With optB86b-vdW on r²SCAN geometries, we obtain for vacancy-mediated migration of copper in RhAl intermetallic [Pm$\bar{3}$m, no. 221] (substitutional on the Rh site, paired with V_Rh) (remark: the same calculation in r2SCAN missed its lab check; an upper bound) an activation energy of diffusion at a fixed vacancy concentration of 3.22 eV.
With r2SCAN, we obtain for a pair made of indium at the gallium position and zirconium at the gallium position in β-Ga$_2$O$_3$ [C2/m, no. 12] (defect charge +1, Ga site with CN = 6, host d(Ga–O) = 1.94–2.07 Å) (remark: such values missed their lab check, which had only other elements) an initial-state Ga 2p binding-energy shift from the perfect crystal (one atom 2.7 Å from the defect's centre) of 0.46 eV, an initial-state Ga 2p binding-energy shift from the perfect crystal (one atom 2.8 Å from the defect's centre) of 0.37 eV, an initial-state Ga 2p binding-energy shift from the perfect crystal (one atom 4.1 Å from the defect's centre, the lower in value of 2 sorts there) of 0.23 eV, an initial-state Ga 2p binding-energy shift from the perfect crystal (one atom 4.1 Å from the defect's centre, the higher in value of 2 sorts there) of 0.45 eV, an initial-state Ga 2p binding-energy shift from the perfect crystal (one atom 4.2 Å from the defect's centre) of 0.51 eV and an initial-state Ga 2p binding-energy shift from the perfect crystal (one atom 4.8 Å from the defect's centre) of 0.47 eV.
With r²SCAN+rVV10, we obtain for the band of the bend of CH bonded to two C and Ru (the 4th highest in wavenumber of 5 such; 2 modes per cell) at the reacting site after the step O-H* + RuCp2 → O-Ru(C5H5)* + CpH on hydroxylated (0001) surface of α-Al$_2$O$_3$ at a bridging OH coverage of 15.3 nm⁻² (computational cell 1.4 nm² in area) (remark: the product may have lower forms) a share of the named motion in the band of 78 %.
With RPBE on r²SCAN geometries, we obtain for the Si primary knock-on atom (PKA) in SiC [P6$_3$mc, no. 186] (4H polytype, PKA on one of the inequivalent sites with 4 C nearest neighbors, 192-atom supercell at 0 K, recoil along [1 -0.61 -0.39 0.7], 33° from the direction to a bonded neighbor, impact parameter 0.7 Å with the Si atom 3.0 Å ahead, single trajectory at a PKA energy of 81 eV) (remark: not checked against measurements) a potential energy over the perfect crystal's (at the trajectory's highest frame) of 61.22 eV.
With B3LYP-D4/C-PCM, we obtain for transition state 1 in the aqueous-phase Hf–O scission of the HfO$_2$ model cluster Hf(OH)F$_2$-OHf(OH)$_3$ by HF (3 further explicit waters, etchant at 1 mol/L, a path on which the metal first binds the new group; at this point: Hf-F forms and H transfer) a Hf-O distance (bond to the leaving group) of 2.164 Å, a magnitude of the imaginary frequency of 54 cm-1, a Hf-F distance (forming bond) of 3.358 Å and an angle between the forming bond and the bond to the leaving group of 88 degrees.
With ωB97X-D3(BJ), we obtain for the transition state of the gas-phase ligand exchange Ir(acac)(cod) + SiH(CH3)3 → IrH(cod) + Si(CH3)3(OC(CH3)(CHC(CH3)(O))) (singlet path, step 2 of 2; acac: acetylacetonate, cod: 1,5-cyclooctadiene) a Ir-O distance (bond that the reaction breaks) of 2.19 Å, a Ir-O Mayer bond order (bond that the reaction breaks) of 0.34, a Si-H distance (bond that the reaction breaks) of 2.74 Å, a Si-H Mayer bond order (bond that the reaction breaks) of 0.05, a Ir-H distance (bond that the reaction forms) of 1.63 Å and a Ir-H Mayer bond order (bond that the reaction forms) of 0.87.
With transition-state theory on HSE06-D3(BJ)//r²SCAN+rVV10 with a CCSD(T) cluster correction, we obtain for the etch step (*Si)SiF3 + Br(g) → *Si• + SiBrF3(g) (Br• breaking the last Si-Si back bond; once the site has reacted with 2 F2) on Si(100)(2×1)-F, one F atop each dimer atom (periodic surface cell, 1.18 nm² in area) (remark: this method missed its lab check on barriers; a barrierless path may exist; its electronic state is in doubt; semilocal DFT tends to lower or remove radicals' barriers) a log10 of the rate constant of crossing the barrier in s⁻¹ (from the adsorbed state, 25 °C) of 0.7 and a log10 of the rate constant of crossing the barrier in s⁻¹ (from the adsorbed state, 250 °C) of 5.6.
With LC-ωPBE-D3(BJ)/SMD//B3LYP-D4, we obtain for aqueous-phase Ge-O bond scission by H$_3$PO$_4$ in the SiGe oxide model cluster Ge(OH)F$_2$-OSiH$_3$ (3 additional explicit water molecules, 1 M etchant, associative mechanism) (remark: this method missed its lab check; the change with temperature is unreliable) a log10 of the Eyring rate per bond in s⁻¹ (80 °C, 1 mol/L of etchant) of 7.2 and a log10 of the Eyring rate per bond in s⁻¹ (160 °C, 1 mol/L of etchant) of 6.9.